{"compound": "an O vacancy near the interface of monoclinic HfO2(001) on amorphous SiO2", "system": "0.8 Å into the monoclinic HfO2 from interface 2, at a site bonded to 2 Hf", "method": "TASK", "remark": "one site in one model; shallow levels aren't counted", "stable charge q for E_F at the VBM of monoclinic HfO2 [e]": 2, "lowest-formation-energy charge state for E_F at the conduction band edge of m-HfO2 [e]": -1}